According to r2SCAN meta-GGA, rhombohedral Ba2SrMoO6 [R3, rhombohedral] has a magnetization M of 0.00 μB/atom. At the r²SCAN+rVV10 level, trigonal TiTaTe4 [P-31m, trigonal] shows a ΔEf of -0.61 eV atom⁻¹. At the DFT (PBE) level, laurionite-type Pb(OH)I shows a ΔEf of -0.94 eV atom⁻¹. At the DFT (PBE) level, rhombohedral TlBO3 [R-3c, rhombohedral] shows a calculated Eg^dir of 1.19 eV. According to r²SCAN+U+V (U and V by linear response), CuNiBr4 [Pc] (element: Cu) has a largest magnetic moment on any atom calculated with r2SCAN+U+V of 1.71 μ_B. According to r2SCAN meta-GGA, orthorhombic LiCr2O4 [Imma, orthorhombic] has a largest atomic magnetic moment of 2.11 μ_B, a magnetization of 0.95 T, an absolute value of the spin polarization at EF of 100 % and an energy by which FM order is favored over the best competing order of 5 meV per magnetic atom. According to the Bethe-Salpeter equation (on r²SCAN's bands), tetragonal SiO2 [I-42d, tetragonal] has a lowest singlet exciton binding energy from the Bethe–Salpeter equation of 1.407 eV and an energy separation from S1 to the first bright excitonic state of 1203 meV. In experiments on SiO2 (α-quartz, P3121), the exciton binding energy is 0.6 eV (single crystal, approximate, absorption edge minus first exciton peak). According to r²SCAN+rVV10, cubic NaScRhAs [F-43m, cubic] has a calculated energy gap of 0.00 eV. According to r2SCAN meta-GGA, monoclinic Na3Zn2SbO6 [C2/m, monoclinic] has a ρ of 5.21 g/cm3, an E_hull (compound itself excluded from the hull) of -14 meV atom⁻¹ and a cohesive energy of 3.93 eV atom⁻¹. At the r²SCAN+U level, Ba4Co2Sc2O11 [Cm] shows a largest atomic magnetic moment of 2.93 μ_B, a magnetization of 0.00 T and an energy by which FM order is favored over the best competing order of -8.1 meV per magnetic atom. At the r²SCAN+rVV10 level, ScSiTe3 [R-3] shows a bulk modulus K of 26 GPa. According to DFT (PBE), monoclinic KNaCr2F6 [Pc, monoclinic] has a ΔEf of -2.43 eV atom⁻¹.